According to DFT (r2SCAN), clinoenstatite (MgSiO3) (P21/c) has an isochoric specific heat at 298 K of 0.797 J/(g K).
According to DFT (r2SCAN), R-Nb2O5 (C2/m, No. 12) has an isochoric specific heat at 298 K of 0.491 J/(g K).
According to DFT (r2SCAN), triclinic La(SeO3)F (P-1, No. 2) has an isochoric specific heat at 298 K of 0.426 J/(g K).
At the r2SCAN+rVV10 level, rhombohedral ordered CaTe0.5Se0.5 (R-3m, No. 166) shows an isochoric specific heat at 298 K of 0.334 J/(g K).
According to DFT (r2SCAN), rhombohedral Ca3Y3AgS8 (R-3m, No. 166) has an isochoric specific heat at 298 K of 0.463 J/(g K).
According to DFT (r2SCAN), cubic ZrOS (P213, No. 198) has an isochoric specific heat at 298 K of 0.442 J/(g K).
According to DFT (r2SCAN), orthorhombic SrAg2TiS4 (I222, No. 23) has an isochoric specific heat at 298 K of 0.385 J/(g K).
According to r2SCAN+rVV10, tetragonal CuInTe2 (I-42d, No. 122) has an isochoric specific heat at 298 K of 0.223 J/(g K).
At the r2SCAN+rVV10 level, tetragonal Cu2BeGeTe4 (I-4, No. 82) shows an isochoric specific heat at 298 K of 0.258 J/(g K).
At the DFT (r2SCAN) level, monoclinic Ca2Zr3O8 (C2/m, No. 12) shows an isochoric specific heat at 298 K of 0.526 J/(g K).
According to r2SCAN+rVV10, CH3NH3AsO2·H2O (P21) has an isochoric specific heat at 298 K of 0.939 J/(g K).
According to DFT (r2SCAN), monoclinic MgAl2TeO6 (C2/c, No. 15) has an isochoric specific heat at 298 K of 0.581 J/(g K).
According to r2SCAN+rVV10, orthorhombic BaYCuTe2Se (Cmcm, No. 63) has an isochoric specific heat at 298 K of 0.233 J/(g K).
According to r2SCAN+U, NaFePO4 (Pnma) has an isochoric specific heat at 298 K of 0.708 J/(g K).
At the r2SCAN+U level, α-PbO2-type MnF2 shows an isochoric specific heat at 298 K of 0.706 J/(g K).
According to DFT (r2SCAN), Tm2Cu2O5 (Pna21) has an isochoric specific heat at 298 K of 0.332 J/(g K).
At the DFT (r2SCAN) level, SrAl2Si2O8 (C2/c) shows an isochoric specific heat at 298 K of 0.642 J/(g K).
According to DFT (r2SCAN), triclinic Na2HPO4·H2O (P-1, No. 2) has an isochoric specific heat at 298 K of 1.01 J/(g K).
At the DFT (r2SCAN) level, tetragonal Ca2BeGe2O7 (P-421m, No. 113) shows an isochoric specific heat at 298 K of 0.615 J/(g K).
At the DFT (r2SCAN) level, RbYbO2 (R-3m) shows an isochoric specific heat at 298 K of 0.300 J/(g K).
At the r2SCAN+U+rVV10 level, monoclinic FeBr2·4H2O (P21/c, No. 14) shows an isochoric specific heat at 298 K of 0.771 J/(g K).
At the DFT (r2SCAN) level, monoclinic Lu2Hf2O7 (C2/m, No. 12) shows an isochoric specific heat at 298 K of 0.264 J/(g K).
According to DFT (r2SCAN), TlZn(SO4)Cl (P21/c) has an isochoric specific heat at 298 K of 0.367 J/(g K).
At the r2SCAN+U level, Y2MnF8 (C2/m) shows an isochoric specific heat at 298 K of 0.613 J/(g K).
According to r2SCAN+rVV10, SnBrCl (Pnma) has an isochoric specific heat at 298 K of 0.311 J/(g K).
At the r2SCAN+U level, orthorhombic SrMn3(PO4)3 (Imma, No. 74) shows an isochoric specific heat at 298 K of 0.600 J/(g K).
According to r2SCAN+rVV10, monoclinic ordered BaTe0.2S0.8 (C2/m, No. 12) has an isochoric specific heat at 298 K of 0.256 J/(g K).
At the r2SCAN+rVV10 level, monoclinic YAgTeSe (P21, No. 4) shows an isochoric specific heat at 298 K of 0.241 J/(g K).
At the DFT (r2SCAN) level, orthorhombic CaMg2ZnF8 (Cmmm, No. 65) shows an isochoric specific heat at 298 K of 0.823 J/(g K).
At the DFT (r2SCAN) level, rhombohedral CuF3 (R-3c, No. 167) shows an isochoric specific heat at 298 K of 0.673 J/(g K).
According to r2SCAN+rVV10, triclinic ScPS4 (P-1, No. 2) has an isochoric specific heat at 298 K of 0.620 J/(g K).
According to r2SCAN+U, α-VO(TeO3) has an isochoric specific heat at 298 K of 0.460 J/(g K).